Relaxed structures from a DFT study of the reaction N-H* + GaCl3 → N-GaCl2* + HCl (first ligand exchange) on GaN(10-10), with one NH2 on each top Ga and one H on each top N

They can include metastable forms, forms that only their symmetry keeps from distorting, and reference structures, such as a clean host or a free molecule. Many lattices were held, and may come from another functional. Learned potentials proposed many of the starting structures, and made any amorphous part.

A slab (2 Cl, 49 Ga, 35 H and 60 N atoms), relaxed in r2SCAN+rVV10 with the first 72 atoms held:
146
Lattice="10.8451 0 0 -4.9375 9.0948 0 0 0 30" pbc="T T F"
H 2.153 0.94 6
H 4.947 2.454 6.001
H 7.739 3.969 6
H -0.313 5.485 6.001
H 2.476 7.002 6
H 5.27 8.517 6.001
H 4.32 0.944 6.148
H 7.113 2.458 6.148
H -0.94 3.975 6.149
H 1.854 5.49 6.149
H 4.644 7.007 6.148
H -3.407 8.523 6.148
N 1.445 0.383 6.471
N 4.237 1.899 6.471
N 7.03 3.414 6.471
N -1.023 4.93 6.472
N 1.769 6.446 6.472
N 4.561 7.962 6.471
H 8.385 1.216 7.479
H 0.332 2.733 7.479
H 3.125 4.248 7.479
H 5.918 5.764 7.479
H -2.136 7.279 7.479
H 0.656 8.796 7.479
Ga 1.394 0.711 8.309
Ga 4.186 2.227 8.309
Ga 6.978 3.742 8.309
Ga -1.074 5.258 8.31
Ga 1.718 6.775 8.31
Ga 4.51 8.29 8.309
N 8.537 0.934 8.448
N 0.484 2.45 8.448
N 3.276 3.966 8.448
N 6.068 5.481 8.448
N -1.985 6.997 8.448
N 0.807 8.513 8.448
Ga 6.809 0.778 9.312
N 3.084 0.95 9.274
Ga -1.244 2.294 9.312
N 5.876 2.466 9.274
Ga 1.548 3.81 9.312
N 8.668 3.982 9.274
Ga 4.341 5.326 9.312
N 0.615 5.498 9.275
Ga -3.712 6.842 9.312
N 3.407 7.013 9.274
Ga -0.92 8.357 9.312
N 6.199 8.529 9.274
N 7.122 0.198 11.128
Ga 2.79 1.514 11.105
N -0.93 1.714 11.127
Ga 5.582 3.03 11.106
N 1.862 3.23 11.127
Ga 8.374 4.546 11.106
N 4.654 4.746 11.127
Ga 0.321 6.062 11.106
N -3.399 6.261 11.127
Ga 3.113 7.577 11.106
N -0.607 7.777 11.128
Ga 5.905 9.093 11.105
Ga 5.421 0.001 12.048
N 1.697 0.198 12.031
Ga 8.213 1.517 12.047
N 4.49 1.714 12.031
Ga 0.16 3.033 12.048
N 7.282 3.229 12.032
Ga 2.952 4.549 12.048
N -0.771 4.745 12.031
Ga 5.744 6.064 12.048
N 2.021 6.261 12.031
Ga -2.309 7.58 12.048
N 4.813 7.777 12.031
Ga 1.391 0.757 13.865
N 8.517 0.954 13.882
Ga 4.186 2.276 13.865
N 0.46 2.47 13.878
Ga 6.983 3.789 13.865
N 3.255 3.988 13.878
Ga -1.073 5.304 13.866
N 6.05 5.503 13.878
Ga 1.717 6.823 13.868
N -2.006 7.017 13.879
Ga 4.512 8.337 13.868
N 0.787 8.535 13.882
Ga 6.823 0.753 14.808
N 3.094 0.953 14.784
Ga 9.608 2.272 14.811
N 5.892 2.467 14.784
Ga 1.551 3.79 14.801
N -2.163 3.988 14.792
Ga 4.349 5.306 14.801
N 0.625 5.508 14.796
Ga 7.139 6.821 14.809
N 3.417 7.021 14.795
Ga -0.917 8.333 14.798
N 6.21 8.536 14.796
Ga 10.833 0.016 16.622
Ga 2.767 1.538 16.599
N 9.899 1.708 16.64
Ga 5.578 3.065 16.597
N 1.84 3.227 16.624
Ga -2.48 4.568 16.614
N 4.646 4.752 16.628
Ga 0.311 6.074 16.623
N 7.441 6.267 16.635
Ga 3.118 7.576 16.625
N -0.616 7.777 16.639
N 7.118 0.181 16.654
Ga 5.408 0.003 17.53
N 1.718 0.178 17.5
N 4.498 1.707 17.466
N 7.295 3.21 17.477
N -0.757 4.72 17.503
N 2.037 6.221 17.499
N 4.837 7.75 17.508
Ga 8.216 1.486 17.62
Ga 0.162 2.993 17.606
Ga 2.969 4.487 17.598
Ga 5.757 6.019 17.615
Ga -2.308 7.546 17.611
H 1.536 0.568 18.434
H 4.313 2.115 18.396
H 7.121 3.576 18.422
H -0.93 5.088 18.445
H 1.942 6.492 18.482
H 4.644 8.086 18.459
N 0.505 2.311 19.331
N 3.315 3.733 19.291
N 6.145 5.347 19.332
N -1.922 6.91 19.349
N 8.451 0.966 19.401
N 0.604 8.717 19.453
H -0.212 1.63 19.586
H 2.562 3.095 19.55
H 5.455 4.644 19.598
H -2.592 6.178 19.595
H 0.219 7.788 19.653
H 4.906 0.263 19.93
H 8.67 1.776 19.978
H 3.385 4.411 20.044
H 0.506 3.003 20.075
H 6.088 6.055 20.06
H -2.016 7.606 20.084
Ga 2.34 9.024 20.391
Cl 3.085 6.944 20.599
Cl 6.692 0.766 22.302
